Within a calculation of effective masses (r2SCAN on HSE06's structure, without spin-orbit coupling), YSnSbO<sub>6</sub> (space group No. 149) is found to have an energy separation between the VBM and the opposite-spin valence band edge of 0.00 eV.

Cu<sub>2</sub>SiSe<sub>3</sub> (space group No. 9) was studied in a calculation of effective masses (r2SCAN on HSE06's structure, without spin-orbit coupling), where its energy separation between the VBM and the opposite-spin valence band edge equals 0.00 eV and its direction-averaged effective mass of electrons or holes, whichever is heavier (r2SCAN) equals 0.73 m_0.